Computed values

[DFT-r2SCAN] Bi2 Mg6 Ni1 (P-62m, no. 189): Ni 3d partial density of states at the Fermi level per eV per Ni atom = 0.13, Bi 6s partial density of states at the Fermi level per eV per Bi atom = 0.008, Bi 6p partial density of states at the Fermi level per eV per Bi atom = 0.25
[DFT-HSE06] Cl2 Mn2 S1 (P-3m1, no. 164): calculated minimum direct energy gap = 4.21 eV
[DFT-r2SCAN] Mn1 S3 V1 (P2_1/m, no. 11): mean Bader atomic volume of manganese = 10.0 Å3, mean Bader atomic volume of vanadium = 9.4 Å3, mean Bader atomic volume of sulfur = 22.8 Å3
[DFT-r2SCAN] Cu2 In2 S6 Si1 (Cc, no. 9): Pugh's ratio B/G = 1.71, longitudinal speed of sound = 4.52 km/s, v_t = 2.59 km/s, mean sound velocity v_m = 2.88 km/s, Debye temperature = 311 K, minimum lattice thermal conductivity κ_min = 0.71 W/(m·K)
[GW (G₀W₀@r2SCAN)] Cr1 Mg1 O4 (C2/m, no. 12): calculated minimum direct energy gap = 4.87 eV, VBM quasiparticle weight Z = 0.73, quasiparticle renormalization factor Z at the CBM = 0.74
[r2SCAN+rVV10] C1 Mn1 Sr1 (P4/nmm, no. 129): 3d-projected electron count per Mn site in the occupied bands = 5.8, band center ε_3d − E_F of occupied Mn states = -2.93 eV, 2p-projected electron count per C site in the occupied bands = 3.6, band center ε_2p − E_F of occupied C states = -4.02 eV
[r2SCAN+rVV10] RbNaAgCl3 (P21/m): electron effective mass along [010] = 0.49 m_0, effective mass of electrons at an angle of 4° to [10−1] = 0.70 m_0, effective mass of electrons at an angle of 12° to [101] = 0.75 m_0
[DFT-r2SCAN] Al4 Nb1 Pt5 (Pmmm, no. 47): ħω_p (intraband, unscreened) = 6.04 eV, minimum principal-axis bare plasma energy ħω_p,min = 5.12 eV, energy of the lowest plasmon mode = 20.47 eV, −ε′/ε″ (633 nm) = 0.76, solar-weighted absorptance of an optically thick sample = 35 %, visible light transmittance of a 10 nm film = 35 %
[r2SCAN+U+rVV10] Mn3F8·12H2O (P-1, no. 2): average volume per atom = 8.7 Å³ per atom
[r2SCAN shifted to the HSE06 gap] Ag1 In1 O8 S2 (R-3, no. 148): lowest photon energy with direct absorption coefficient α_dir ≥ 1 μm⁻¹ = 5.84 eV, calculated absorption onset relative to the band gap = 0.93 eV, lowest photon energy with direct absorption coefficient α_dir ≥ 10 μm⁻¹ = 7.10 eV, 589 nm absorption coefficient due to k-conserving transitions = 0.00 per μm, theoretical maximum power conversion efficiency of a 0.5 μm thick solar cell from direct absorption = 0.0 %
[DFT-r2SCAN] Mn2 Pd6 V1 (Fmmm, no. 69): V 3d partial density of states at the Fermi level per eV per V atom = 0.63, Mn 3d partial density of states at the Fermi level per eV per Mn atom = 0.17, Pd 4d partial density of states at the Fermi level per eV per Pd atom = 0.22
[DFT-r2SCAN] Pd1 Rh1 Sb1 Sc1 (F-43m, no. 216): Sc 3d partial density of states at the Fermi level per eV per Sc atom = 0.42, Rh 4d partial density of states at the Fermi level per eV per Rh atom = 0.61, Pd 4d partial density of states at the Fermi level per eV per Pd atom = 0.32, Sb 5s partial density of states at the Fermi level per eV per Sb atom = 0.049, Sb 5p partial density of states at the Fermi level per eV per Sb atom = 0.47